Simulation summary

(100) BrCl<sub>2</sub>RbSr surface in No. 127, thickness t = 3.8 Å | MVS | CBM depth below vacuum: 1.27 eV
(11-20) O<sub>3</sub>PtSr surface in No. 148, thickness t = 8.3 Å | HSEsol+SOC | CBM depth below vacuum: 3.28 eV
Zn2CdO3 in Cmc21, (100) surface, 10.1 Å film | HSE06@PBE | CBM depth below vacuum: 5.33 eV
(110) silver astatide surface in No. 216, thickness t = 11.7 Å | r2SCAN+D3(BJ) (remark: doubtful: the cells may differ in a second way, such as a distortion that only some of them made, so their differences needn't come from the stated change) | CBM depth below vacuum: 4.58 eV